First-principles data

1. La2NiPtPd4B in I4mm: MACE-MPA-0 (machine-learned potential) arithmetic mean of the Voigt and Reuss shear moduli 21.34 GPa, VRH Young's modulus 60.39 GPa, max. Γ phonon freq. (computed cell) 526.2 cm⁻¹, enthalpy of mixing ΔH_mix from the I4/mmm end members La2Pt2Pd4B and La2Ni2Pd4B 1.118 meV/atom, ν (Hill average) 0.415
2. Mo5NbTi3 in Imm2, No. 44: PET-MAD-S 1.6 (machine-learned potential) arithmetic mean of the Voigt and Reuss shear moduli 47.62 GPa, VRH Young's modulus 129.2 GPa, max. Γ phonon freq. (computed cell) 261.9 cm⁻¹, enthalpy of mixing ΔH_mix from the I4/mmm end members Nb4Mo5 and Ti4Mo5 -7.228 meV/atom, ν (Hill average) 0.357, vL (polycrystal) 5.126 km/s
3. MnCo2Fe3 in P-3m1: PET-OMat-S (machine-learned potential) arithmetic mean of the Voigt and Reuss shear moduli 90.80 GPa, VRH Young's modulus 237.3 GPa, max. Γ phonon freq. (computed cell) 284.8 cm⁻¹, enthalpy of mixing ΔH_mix from the Pm-3m end members CoFe and MnFe 39.81 meV/atom, ν (Hill average) 0.307, vL (polycrystal) 6.231 km/s
4. Nb2TaGe2 in P4/mbm, No. 127: PET-OMAD-S (machine-learned potential) arithmetic mean of the Voigt and Reuss shear moduli 84.87 GPa, VRH Young's modulus 219.6 GPa, second-order elastic constant C11 279.3 GPa, second-order elastic constant C12 150.1 GPa, second-order elastic constant C13 126.7 GPa, second-order elastic constant C33 242.2 GPa